First-principles data

Task: estimate the r2SCAN result for the (11-20) surface of ZrNiCuAl in P-6m2 (8.3 Å film).
Answer: avg. NN distance r$_{NN}$ 2.484 Å, geometric slab thickness excluding atomic radii 6.262 Å and shortest interatomic contact 2.367 Å

Q: What does r2SCAN give for V$_{3}$Cr$_{2}$Ru(110) surface in P4/mmm (slab thickness = 4.1 Å)?
A: The avg. NN distance r$_{NN}$ is 2.362 Å, the geometric slab thickness excluding atomic radii is 1.992 Å and the shortest interatomic contact is 2.339 Å.

Q: What does HSE06 give for the (100) surface of Fr4RbBr5 in Immm (7.7 Å film)?
A: The avg. NN distance r$_{NN}$ is 3.590 Å, the geometric slab thickness excluding atomic radii is 5.158 Å and the shortest interatomic contact is 3.407 Å.

Task: estimate the HSE06 result for ZnInNO(010) surface in Pmc2$_{1}$ (slab thickness = 17.4 Å).
Answer: avg. NN distance r$_{NN}$ 1.997 Å, geometric slab thickness excluding atomic radii 15.95 Å and shortest interatomic contact 1.861 Å

Q: What does r2SCAN give for Ni$_{2}$B(001) surface in Pnma (slab thickness = 9.3 Å)?
A: The avg. NN distance r$_{NN}$ is 2.024 Å, the geometric slab thickness excluding atomic radii is 8.091 Å and the shortest interatomic contact is 1.988 Å.

Task: estimate the PBEsol result for Co$_{2}$Ni$_{3}$Cu$_{2}$(100) surface in I4mm (slab thickness = 4.9 Å).
Answer: avg. NN distance r$_{NN}$ 2.373 Å, geometric slab thickness excluding atomic radii 4.207 Å and shortest interatomic contact 2.287 Å

Q: What does r2SCAN give for the (10-10) surface of VMoSi in P-62m (5.7 Å film)?
A: The avg. NN distance r$_{NN}$ is 2.494 Å, the geometric slab thickness excluding atomic radii is 4.128 Å and the shortest interatomic contact is 2.389 Å.

Task: estimate the r2SCAN result for Sc$_{5}$BiTe$_{4}$(010) surface in Immm (slab thickness = 11.7 Å).
Answer: avg. NN distance r$_{NN}$ 2.902 Å, geometric slab thickness excluding atomic radii 9.688 Å and shortest interatomic contact 2.848 Å

Q: What does r2SCAN give for V$_{3}$Cr$_{4}$(11$\bar{2}$0) surface in R3m (slab thickness = 8.1 Å)?
A: The avg. NN distance r$_{NN}$ is 2.398 Å, the geometric slab thickness excluding atomic radii is 6.136 Å and the shortest interatomic contact is 2.354 Å.

Q: What does r2SCAN give for SrSeO$_{3}$(100) surface in P2$_{1}$/m (slab thickness = 4.2 Å)?
A: The avg. NN distance r$_{NN}$ is 1.855 Å, the geometric slab thickness excluding atomic radii is 2.590 Å and the shortest interatomic contact is 1.697 Å.

Q: What does r2SCAN give for Zr$_{2}$WGe$_{2}$(100) surface in P4/mbm (slab thickness = 6.8 Å)?
A: The avg. NN distance r$_{NN}$ is 2.689 Å, the geometric slab thickness excluding atomic radii is 5.660 Å and the shortest interatomic contact is 2.644 Å.

Task: estimate the r2SCAN result for MoRu$_{6}$(001) surface in C2/m (slab thickness = 11.9 Å).
Answer: avg. NN distance r$_{NN}$ 2.578 Å, geometric slab thickness excluding atomic radii 10.74 Å and shortest interatomic contact 2.489 Å

Q: What does r2SCAN give for CoCuAl(100) surface in P2$_{1}$/m (slab thickness = 3.8 Å)?
A: The avg. NN distance r$_{NN}$ is 2.423 Å, the geometric slab thickness excluding atomic radii is 2.770 Å and the shortest interatomic contact is 2.348 Å.

Task: estimate the r2SCAN result for the (100) surface of LaPdZnGe2 in I-4m2 (8.4 Å film).
Answer: avg. NN distance r$_{NN}$ 2.627 Å, geometric slab thickness excluding atomic radii 6.880 Å and shortest interatomic contact 2.451 Å

Q: What does r2SCAN give for the (100) surface of InAl4PSb4 in I-4 (9.6 Å film)?
A: The avg. NN distance r$_{NN}$ is 2.592 Å, the geometric slab thickness excluding atomic radii is 8.825 Å and the shortest interatomic contact is 2.397 Å.

Q: What does r2SCAN give for RhPt(10$\bar{1}$1) surface in R$\bar{3}$m (slab thickness = 7.0 Å)?
A: The avg. NN distance r$_{NN}$ is 2.651 Å, the geometric slab thickness excluding atomic radii is 6.220 Å and the shortest interatomic contact is 2.616 Å.